MACE-MPA-0 (machine-learned potential) run on wurtzite cadmium sulfide, Cd-site Au, 1 in 18 finished: substitution energy = 1.87 eV
GGA-PBE run on CuAl (space group P-6m2), Cu-site In, 1 in 18 (remark: doubtful) finished: substitution energy = 1.84 eV
PET-OMat-S+D3(BJ) (machine-learned potential) run on ScIn2AlN4 (space group P-42m), Hg substituting for Al, 1 in 4 finished: substitution energy = 5.50 eV
PBE+D3(BJ) run on Cd2HgZnTe4 (space group I-4), Hg-site Ga, 1 in 4 finished: substitution energy = 0.25 eV
vdW-DF-cx run on Ba3In2O5F2 (space group I4/mmm), Ti substituting for In, 1 in 4 (remark: doubtful: it includes the strain energy of another functional's geometry) finished: substitution energy = -4.17 eV
rSCAN run on Al8Se7S (space group Pm), Se-site I (site 5 of 7), 1 in 14 (remark: doubtful: it includes the strain energy of another functional's geometry) finished: substitution energy = 1.68 eV
DFT-LDA run on stishovite (SiO2) (space group P42/mnm), B substituting for Si, 1 in 8 (remark: doubtful: it includes the strain energy of another functional's geometry) finished: substitution energy = 5.22 eV
PBEsol+D3(BJ) run on Ga3AlAs4 (space group P3m1), Al-site Hg, 1 in 4 (remark: doubtful: it includes the strain energy of another functional's geometry) finished: substitution energy = 1.76 eV